According to MACE-MPA-0 (machine-learned potential), CaLa2O4 (Fd-3m) has a modulus of rigidity (Hill average) of 38.96 GPa, an isotropic Young's modulus in the Voigt–Reuss–Hill (VRH) scheme of 101.3 GPa, a C<sub>11</sub> of 128.1 GPa, a C<sub>12</sub> of 62.89 GPa, a C<sub>44</sub> of 43.90 GPa and a polycrystalline Poisson's ratio ν (Hill average) of 0.300.

At the HSE06 hybrid DFT level, Ba<sub>4</sub>TeSI<sub>2</sub> (#65) shows a calculated bandgap of 0.00 eV.

At the r2SCAN meta-GGA level, Y<sub>6</sub>WS<sub>12</sub> (#148) (-1.6% (0001) biaxial strain) shows a calculated direct band gap of 0.979 eV.

According to DFT-LDA, a two-dimensional crystal of tin monosulfide (SnS) (cell parameters taken from SnSe) has a m<sub>e</sub>* of 0.21 mₑ.

According to Stillinger-Weber (force field), Zn4S2SeTe (Pm) has a B<sub>0</sub> of 85 GPa.

At the PET-OMat-S (machine-learned potential) level, CuIrNiAl (#47) shows a volume per atom of 12.6 A^3/atom.

According to r2SCAN meta-GGA, Sr<sub>2</sub>MnGe<sub>2</sub>OS<sub>6</sub> (#113) (moments aligned ferromagnetically) has a formation energy from the elements of -1.49 eV atom⁻¹.

At the vdW-DF level, SrCaIrRh<sub>3</sub> (#160) (+3% (11-20) biaxial strain) shows a DOS near E<sub>F</sub> (about ±0.2 eV) of 1.106 states/eV per atom.